Computed values

Task: estimate the rev-vdW-DF2 result for Si₃H₈* dissociation to SiH₃SiH₂SiH₂* + H* over Cl-precovered (10.3 nm⁻²), Si-terminated C54-TiSi₂(111) (simulation cell of 1.36 nm² in the surface plane) (remark: this method missed its lab check on clean surfaces' barriers; the surface itself rearranges; the layer rearranges into a lower form than its reference; an adsorbed state may be short-lived; it may split as it lands; the layer has a lower arrangement that the search missed; counts from the reactant's rearranged layer; the top may be too high, as its layer is in a higher form than the reactant's; may include a further rebuilding of the surface).
Answer: reaction barrier measured from the adsorbed reactant 1.97 eV

Q: What does r²SCAN+rVV10//rev-vdW-DF2 give for the reaction NHNH* → 2 NH* on W(110) (remark: the same calculation in rev-vdW-DF2 missed its lab check)?
A: The reaction barrier measured from the adsorbed reactant is 0.17 eV and the apparent activation barrier, referenced to the gas-phase reactant is -4.07 eV.

Q: What does optB88-vdW//rev-vdW-DF2 give for Rh(CH₃)Cl₂* → RhCl₂* + CH₃* on Al/Rh-terminated RhAl(110) (remark: the same calculation in rev-vdW-DF2 missed its lab check)?
A: The reaction barrier measured from the adsorbed reactant is 0.70 eV.

Q: What does optB88-vdW//rev-vdW-DF2 give for the fragmentation of surface-bound SiClN(CH₃)₂ into surface-bound N(CH₃)₂ and SiCl on the silicon-terminated (10-11) face of MoSi₂ in its hexagonal form (remark: the same calculation in rev-vdW-DF2 missed its lab check; the surface itself rearranges)?
A: The reaction barrier measured from the adsorbed reactant is 0.36 eV.